With r²SCAN, we obtain for Ti₅Ta₂Nb₄ (space group C2/m, no. 12) an electronic density of states N(EF) with SO coupling of 1.45 per eV per atom and a cohesive energy Ec including the spin-orbit interaction of 5.73 eV per atom.
With r²SCAN, we obtain for LaZnSn (space group P6̄m2, no. 187) an electronic density of states N(EF) with SO coupling of 0.62 per eV per atom.
With r²SCAN, we obtain for Hf2NiRh (space group P21/m) an electronic density of states N(EF) with SO coupling of 0.60 per eV per atom and a cohesive energy Ec including the spin-orbit interaction of 6.17 eV per atom.
With r²SCAN, we obtain for Ti₆MoSb₂ (space group P6̄2m, no. 189) an electronic density of states N(EF) with SO coupling of 0.82 per eV per atom.
With r²SCAN, we obtain for La₆AgSn (space group I4/mmm, no. 139) an electronic density of states N(EF) with SO coupling of 0.77 per eV per atom.
Calculations on Au₂InGa₂ (space group P2₁/m, no. 11) with r²SCAN yield an electronic density of states N(EF) with SO coupling of 0.28 per eV per atom.
Calculations on Rb2Pu2Br7 (space group Cmmm) with r2SCAN+rVV10 yield an electronic density of states N(EF) with SO coupling of 0.87 per eV per atom.
Calculations on ZrTcSb (space group I4/mmm, no. 139) with r²SCAN yield an electronic density of states N(EF) with SO coupling of 0.69 per eV per atom.
With r²SCAN, we obtain for Na₄PaHf₃S₈ (space group R3̄m, no. 166) an electronic density of states N(EF) with SO coupling of 0.30 per eV per atom.
Calculations on Ta2GaB (space group P63/mmc) with r²SCAN yield an electronic density of states N(EF) with SO coupling of 0.22 per eV per atom.
With r2SCAN+rVV10, we obtain for Ag₃PuCl₈ (space group C2/m, no. 12) an electronic density of states N(EF) with SO coupling of 0.55 per eV per atom.
Calculations on V₂Ni₈Pt (space group C2/m, no. 12) with r²SCAN yield an electronic density of states N(EF) with SO coupling of 0.96 per eV per atom and a cohesive energy Ec including the spin-orbit interaction of 4.81 eV per atom.